According to GFN1-xTB (tight binding), TiO2 (P3121) (under uniaxial strain of +1% in the [11-20] direction) has an energy relative to the unstrained structure of 0.245 meV per atom and a stress along the uniaxial loading direction (positive for tension) of 0.458 GPa.
At the MACE-MPA-0 (machine-learned potential) level, ordered GaAs0.2Sb0.8 (Imm2) (under uniaxial strain of -1.5% in the [100] direction) shows an energy relative to the unstrained structure of 1.388 meV per atom and a stress along the uniaxial loading direction (positive for tension) of -1.041 GPa.
At the PBEsol level, ordered Cd0.5Zn0.5O (R3m) (+2.25% [11-20]/[0001] shear strain) shows an energy relative to the unstrained structure of 0.378 meV per atom and a shear stress σ_s of 0.386 GPa.
According to LDA, ordered Sc0.5Al0.5N (C2/m) ((010)-plane biaxial strain: +1.6%) has an energy relative to the unstrained structure of 8.348 meV per atom and an average in-plane normal stress (+ tensile, − compressive) of 8.452 GPa.
At the LDA level, NbMo3S8 (Imm2) (under uniaxial strain of -1.6% in the [100] direction) shows an energy relative to the unstrained structure of 3.143 meV per atom and a stress along the uniaxial loading direction (positive for tension) of -3.668 GPa.
At the PBEsol level, Ni3Cu2Al5 (P4/mmm) (+3% uniaxial strain along [110]) (remark: doubtful) shows an energy relative to the unstrained structure of 5.768 meV per atom.
According to PET-MAD-S 1.6 (machine-learned potential), ordered In0.5Ga0.5P (P3m1) (+2.4% biaxial strain in (0001), no Poisson relaxation) has an energy relative to the unstrained structure of 13.54 meV per atom and an average in-plane normal stress (+ tensile, − compressive) of 3.741 GPa.
According to revTPSS, ScAl2N3 (P3m1) ((0001)-plane biaxial strain: +1%) has an energy relative to the unstrained structure of 2.472 meV per atom and an average in-plane normal stress (+ tensile, − compressive) of 3.631 GPa.